First-principles data

SiS2O8 (P-3) | HSE06 | calculated electronic band gap 7.49 eV
ZnPdO3 (P-31c) | HSE06 | calculated electronic band gap 2.51 eV
GaIn3Sb4 (I-42m) | HSE06+D3 | calculated electronic band gap 0.67 eV
Al2ZnGeAs4 (I-42m) | HSE06 | calculated electronic band gap 1.59 eV
Ac4Sn3 (I-43d), no spin | r2SCAN | calculated electronic band gap 0.00 eV
Fe2Mn5H13 (R3m) | r2SCAN | calculated electronic band gap 0.00 eV
AuAgI2 (Ibam) | HSEsol | calculated electronic band gap 2.58 eV
MgTi5B4N4 (R-3m) | r2SCAN | calculated electronic band gap 0.00 eV
Li2Ba3Mg2Ga8N12 (Cm) | r2SCAN | calculated electronic band gap 1.84 eV
Be4GeTe5 (P3m1) | HSE06 | calculated electronic band gap 1.61 eV
HgMg2Te3 (P31) | HSE06 | calculated electronic band gap 1.96 eV
SnZnK2Te4 (I-42m) | r2SCAN+rVV10 | calculated electronic band gap 0.86 eV
HfW2N4 (Pmc21) | HSE06 | calculated electronic band gap 0.39 eV
AlNaTe2 (I4/mcm) | GW (G0W0@r2SCAN) | calculated electronic band gap 2.64 eV
Pt7I8Br6 (Cmce) | r2SCAN | calculated electronic band gap 0.13 eV
Ta2CaO4 (Cmm2) | HSE06 | calculated electronic band gap 2.12 eV
fluoborite (Mg3BO3F3) | HSE06 | calculated electronic band gap 7.65 eV
Pb2GaIn8 (C2/m) | r2SCAN | calculated electronic band gap 0.00 eV
HfSrGeO5 (C2/c) | HSE06 | calculated electronic band gap 5.47 eV
Ru2Re3WTa9 (I4mm) | HSE06 | calculated electronic band gap 0.00 eV
Mg2Ni2Al2O9 (P-3c1) | GW (G0W0@r2SCAN) | calculated electronic band gap 2.62 eV
VCs4Se4 (P-421c) | HSE06 | calculated electronic band gap 1.76 eV
Gd2SrO4 (Pnma) | r2SCAN | calculated electronic band gap 3.98 eV
NbGaLaLiN4 (P31) | r2SCAN | calculated electronic band gap 2.79 eV
Ni2In-type Cs2Pt (P63/mmc) | HSE06 | calculated electronic band gap 1.12 eV
ZnMg2Se6 (P21/c) | r2SCAN+rVV10 | calculated electronic band gap 1.41 eV
PbV2O5 (Pmmn) | r2SCAN+U | calculated electronic band gap 1.78 eV
CaLaSe2 (P4/mmm) | r2SCAN | calculated electronic band gap 0.00 eV
Ac3BiFe4O12 (R3) | r2SCAN+U | calculated electronic band gap 2.48 eV
BiErO4 (P2/c) | HSE06 (remark: 4f levels left out) | calculated electronic band gap 2.12 eV
CsInSe2 (C2/c) | HSE06 | calculated electronic band gap 2.71 eV; vs experimental value: CsInSe2 (phase not stated): band gap 2.81 eV
Al2Si2O7 (C2/c) | HSE06 | calculated electronic band gap 7.19 eV